Calculated properties

According to GW (G0W0@r2SCAN), BaRuF6 in R-3m, No. 166 has a calculated band-gap energy of 3.51 eV.